{"formula": "Ti(C2H4)F3 adsorbed on Al-terminated γ-TiAl(110)", "xc": "rev-vdW-DF2", "shortest bond from adsorbate Ti to surface Ti [Å]": 2.66, "shortest bond from adsorbate Ti to surface Al [Å]": 2.71, "shortest bond from adsorbate C to surface Al [Å]": 2.07, "shortest bond from adsorbate F to surface Al [Å]": 1.85, "Ti-C bond length within the adsorbate [Å]": 2.34, "C-C bond length within the adsorbate [Å]": 1.54}